When a (010)-oriented surface of AuKSe [Cmcm] (16.3 Å thick layer) is calculated with hybrid DFT (HSE06), the ionization potential is 4.98 eV.